| compound | symmetry | system | functional | remark | lowest optical phonon at the zone centre (negative if imaginary) [cm⁻¹] |
|---|---|---|---|---|---|
| hexagonal Co₄PtNi | P6̄m2 | - | EAM (force field) | - | 53.68 |
| BaSi2 | P4332 | -0.75% biaxial strain in the (001) plane | r2SCAN | - | 59.53 |
| monoclinic Y₂FeC₂ | C2/m | - | PET-OMat-S (machine-learned potential) | - | 126.8 |
| orthorhombic Cd₂Pb₂S₂SeTe | Amm2 | - | PET-OMat-S (machine-learned potential) | - | 16.96 |
| trigonal TiVS₂Se₂ | P3̄m1 | - | rVV10 | - | 34.37 |
| tetragonal HfNi₂Zn | P4/mmm | - | PET-OMat-S (machine-learned potential) | - | 113.5 |
| orthorhombic In₃Al₃PSb₅ | Pmm2 | - | PET-MAD-S 1.6 (machine-learned potential) | doubtful: it relaxed to a cell whose proportions differ from the given one's by over 8% | 39.16 |
| hexagonal Hf₃IrAu₂Al₃ | P6̄2m | - | PET-OMat-S (machine-learned potential) | - | 91.68 |
| tetragonal sodium orthotantalate | I4̄2m | - | MACE-MPA-0 (machine-learned potential) | - | 142.6 |
| rhombohedral Pt₃Cu₂ | R3̄m | - | PET-OMAD-S (machine-learned potential) | - | 40.14 |
| monoclinic C₄H₁₆Cl₄FeN₂ | P2₁/c | P = 1.5 GPa | SevenNet-l3i5+D3(BJ) (machine-learned potential) | - | 44.68 |
| tetragonal Pd₃Co₃Pt₂Ni₂ | P4mm | - | MACE-MPA-0 (machine-learned potential) | - | 51.86 |
| tetragonal LaAlO | P4/nmm | - | MACE-MPA-0 (machine-learned potential) | - | -37.56 |
| rhombohedral BaSrPBr | R3m | - | PET-OMat-S (machine-learned potential) | - | 56.93 |
| cubic strontium disilicide | P4₃32 | - | LDA | - | 62.15 |
| monoclinic C₄H₁₀F₄GeS₂ | P2₁/c | P = 3 GPa | SevenNet-0+D3(BJ) (machine-learned potential) | - | 44.79 |